Within r2SCAN+D3(BJ), a 2D slab of MoSe4Ta (space group Cm) (1L nanosheet) is found to have an energy of formation of -0.75 eV/atom.

Au3Mg2SnSr3 (space group Amm2) was studied in N12 (remark: doubtful: it includes the strain energy of another functional's geometry), where its energy of formation equals -0.51 eV/atom.

HgKSnTe4Tl (space group I222) was studied in HSE06, where its energy of formation equals -0.49 eV/atom.

Within r2SCAN+SOC, CuRhSnTi (space group F-43m) (remark: doubtful: it includes the strain energy of another functional's geometry) is found to have an energy of formation of -0.48 eV/atom.

Within PBEsol, Ni2Ta5Ti (space group P-4m2) is found to have an energy of formation of -0.13 eV/atom.

Within r2SCAN, AgBi3O4Br2 (space group Amm2) (remark: doubtful: it includes the strain energy of another functional's geometry) is found to have an energy of formation of -1.17 eV/atom.

AlF5V (space group Immm) was studied in HSE06, where its energy of formation equals -3.49 eV/atom.

Within PBEsol, Mo3N6W2Zr (space group P312) is found to have an energy of formation of -0.72 eV/atom.

Within r2SCAN+rVV10, TaNbSnTe6 (space group Cm) is found to have an energy of formation of -0.37 eV/atom.

Ag2Al4La3 (space group C2/m) was studied in r2SCAN, where its energy of formation equals -0.46 eV/atom.

LaLuS3 (space group Pnma) was studied in PET-OMAD-S (machine-learned potential), where its energy of formation equals -1.96 eV/atom.

Within HSE06, IrPtGe4 (space group I41/amd) (remark: doubtful: it includes the strain energy of another functional's geometry) is found to have an energy of formation of -0.37 eV/atom.